Computed values

the aqueous cleavage of the Si-N bond of Si(OH)3-NHSiH3 (a cluster model of silicon nitride) by water (helped by F⁻), 3 further explicit waters, etchant at 1 mol/L, direct path with no adduct
functional: PBE0-D3(BJ)/SMD//B3LYP-D4
remark: this method missed its lab check; the change with temperature is unreliable; ωB97M-V's Si-N barriers are far below those from measured etch rates
decadic logarithm of the Eyring–Polanyi rate per bond in s⁻¹ at 80 °C with etchant at 1 mol dm⁻³: 0.1

Ge–H bond cleavage in Ge(OH)3-H by OH⁻ in aqueous solution, 3 further explicit waters, etchant at 1 mol/L, associative path
functional: r2SCAN-D4/SMD//B3LYP-D4
remark: this method missed its lab check; the change with temperature is unreliable; ωB97M-V's barriers for Ge and SiGe are far above those from measured etch rates
decadic logarithm of the Eyring–Polanyi rate per bond in s⁻¹ at 80 °C with etchant at 1 mol dm⁻³: -0.1

oxidation of the SiGe model compound Si(GeH3)(SiH3)2–H at the Si–H bond with HO2⁻ in aqueous solution, 3 further explicit waters, etchant at 1 mol/L, multistep oxidation
functional: r2SCAN-D4/SMD//B3LYP-D4
remark: this method missed its lab check; the change with temperature is unreliable
decadic logarithm of the Eyring–Polanyi rate per bond in s⁻¹ at 80 °C with etchant at 1 mol dm⁻³: 5.0

Ge–O bond cleavage in GeF3-OGe(OH)3 (a cluster model of GeO2) by HF2⁻ in aqueous solution, 3 further explicit waters, etchant at 1 mol/L, associative path
functional: LC-ωPBE-D3(BJ)/SMD//B3LYP-D4
remark: this method missed its lab check; the change with temperature is unreliable
decadic logarithm of the Eyring–Polanyi rate per bond in s⁻¹ at 80 °C with etchant at 1 mol dm⁻³: 6.0

the aqueous cleavage of the Si-Si bond of SiH(OH)-Si on an edge of a ten-atom cage cut from silicon and capped with H, as on a (100) face (a cluster model of silicon) by HF, 3 further explicit waters, etchant at 1 mol/L, associative path
functional: PBE0-D3(BJ)/SMD//B3LYP-D4
remark: this method missed its lab check; the change with temperature is unreliable
decadic logarithm of the Eyring–Polanyi rate per bond in s⁻¹ at 80 °C with etchant at 1 mol dm⁻³: 0.7

Zr(OH)3–OZr(OH)3 + H2O (aqueous Zr–O cleavage, ZrO2 cluster model), 3 further explicit waters, in pure water, hydrolysis
functional: ωB97M-V/C-PCM//B3LYP-D4
remark: this method missed its lab check; the change with temperature is unreliable; the metal has fewer neighbors than in many solids, so may react far more easily than its film; the metal may hold too few waters; ωB97M-V's barriers on metals are below measured ones; forms with a further bridge, which can be much lower, were left out
log10 k (Eyring, per bond, k in s⁻¹, 80 °C, pure water): 2.7
log10 k (Eyring, per bond, k in s⁻¹, 160 °C, pure water): 4.4

attack of HCl(aq) that breaks the Si–N bond of Si(NHSiH3)2(OH)-NHSiH3 (a cluster representing silicon nitride), 3 further explicit waters, etchant at 1 mol/L, its parts already together, associative path
functional: r2SCAN-D4/SMD//B3LYP-D4
remark: this method missed its lab check; the change with temperature is unreliable; ωB97M-V's Si-N barriers are far below those from measured etch rates
per-bond log10 TST rate (rate in s⁻¹) for 1 M preassociated etchant at T = 80 °C: 3.8

Si–O bond cleavage in Si(OSiH3)2(OH)-OSiH3 (a cluster model of SiO2) by HF together with H3O⁺ in aqueous solution, 3 further explicit waters, etchant at 1 mol/L, its parts already together, associative path
functional: PBE0-D3(BJ)/SMD//B3LYP-D4
remark: this method missed its lab check; the change with temperature is unreliable
per-bond log10 TST rate (rate in s⁻¹) for 1 M preassociated etchant at T = 80 °C: 0.1

SiON wet-etch step in which H3PO4 cleaves the Si-N bond of the model cluster Si(OSiH3)(NH2)2-NHSiH3 in water, 3 further explicit waters, etchant at 1 mol/L, associative path
functional: PBE0-D3(BJ)/SMD//B3LYP-D4
remark: this method missed its lab check; the change with temperature is unreliable; probably overstates the barrier, as another protonated group would leave first; ωB97M-V's Si-N barriers are far below those from measured etch rates
decadic logarithm of the Eyring–Polanyi rate per bond in s⁻¹ at 80 °C with etchant at 1 mol dm⁻³: 7.2
decadic logarithm of the Eyring–Polanyi rate per bond in s⁻¹ at 160 °C with etchant at 1 mol dm⁻³: 7.9

reaction in which aqueous F⁻ cleaves the Ge-H bond of Ge(OH)3-H, 3 further explicit waters, etchant at 1 mol/L, associative path
functional: ωB97M-V/C-PCM//B3LYP-D4
remark: this method missed its lab check; the change with temperature is unreliable; ωB97M-V's barriers for Ge and SiGe are far above those from measured etch rates
decadic logarithm of the Eyring–Polanyi rate per bond in s⁻¹ at 80 °C with etchant at 1 mol dm⁻³: -8.1

aqueous cleavage of the Si-O bond of Si(OSi(OH)3)(OH)2-OSi(OH)3 (a cluster model of SiO2) by OH⁻, 3 further explicit waters, etchant at 1 mol/L, associative path
functional: LC-ωPBE-D3(BJ)/SMD//B3LYP-D4
remark: this method missed its lab check; the change with temperature is unreliable
decadic logarithm of the Eyring–Polanyi rate per bond in s⁻¹ at 80 °C with etchant at 1 mol dm⁻³: 4.3

aqueous-phase scission of the tin–oxygen bond in Sn(OH)3-OSn(OH)3 (a molecular model for SnO2) by the F⁻ ion, no further explicit waters, etchant at 1 mol/L, a path on which the metal first binds the new group
functional: ωB97M-V/C-PCM//B3LYP-D4
remark: this method missed its lab check; the change with temperature is unreliable; the metal has fewer neighbors than in many solids, so may react far more easily than its film; the metal may hold too few waters; with so few waters the separated reactants lie too high, so the etchant seems too reactive; ωB97M-V's barriers on metals are below measured ones; forms with a further bridge, which can be much lower, were left out
decadic logarithm of the Eyring–Polanyi rate per bond in s⁻¹ at 80 °C with etchant at 1 mol dm⁻³: -4.8